First-principles data

## Rb2PdTe2 (Immm)
DFT-LDA results
E_form: -0.82 eV atom⁻¹

## Ti3Ta2NbC6 (C2/m), (100)-oriented surface, d_slab = 9.3 Å
GGA-PBE results
mean nearest-neighbour distance: 2.137 Å
film thickness (nucleus to nucleus): 7.812 Å
minimum atomic pair distance r_min: 2.057 Å

## Sn2S3Te (P3m1)
revPBE+D3(BJ) results
near-Fermi-level density of states (DOS, window half-width ≈ 0.4 eV): 0.232 states/eV per atom

## WMo2CrN4 (P-3m1)
DFT-LDA results
E_form: -0.79 eV atom⁻¹

## Pd2SiGe (Pmc21)
GGA-PBEsol results
atomic volume: 15.2 Å³/atom

## wurtzite CdSe (P63mc)
GGA-PBEsol results
calculated largest energy gap near the Fermi level: 0.392 eV
calculated ε(lowest unoccupied) − ε(highest occupied): 0.392 eV
observed: band gap = 1.7 eV (hexagonal)

## Nb2O5 (Pmmn), (010)-oriented surface, d_slab = 19.3 Å
GGA-PBEsol results
electron affinity χ: 4.71 eV
observed: Nb2O5 (phase not stated): electron affinity = 4.25 eV (from conduction band minimum versus vacuum)

## InAl2AsSb2 (P3m1), (11-20)-oriented surface, d_slab = 4.4 Å
r2SCAN meta-GGA results
valence band maximum below the vacuum level: 5.41 eV

## B2Al3P4As (R3m), neutral vacancy on the P sublattice (V_P) (site 3 of 4), 40-atom supercell, elemental reference states
r2SCAN meta-GGA results
energy of formation: 3.57 eV

## MnZn3 (P63/mmc), (0001)-oriented surface, d_slab = 6.5 Å
GGA-PBE results
γ_surf: 0.99 J/m²

## Ag4Al3In (P-6m2)
GGA-PBE results
atomic volume: 18.0 Å³/atom

## beta-MoB (Cmcm), (001)-oriented surface, d_slab = 7.7 Å
PW91 results
WF: 4.14 eV